Computed values

HfSc3Pd2Au6 (space group I4mm) | GGA-PBEsol | polycrystalline longitudinal sound velocity: 4.082 km s⁻¹ | vt (polycrystal): 2.049 km s⁻¹ | elastic Debye temperature θD: 263.5 K
BiInRb₂I₆ (space group R-3), (11-20)-plane biaxial strain: -1.2% | GGA-PBEsol | mean atomic volume: 46 A^3/atom
AuNaS₂ (space group Pmmm) | PET-OMat-S (machine-learned potential) | mean atomic volume: 23 A^3/atom
Cs2AcLaSe2S2 (space group P2/m) | r2SCAN+SOC | electron effective mass m*: 0.56 m_0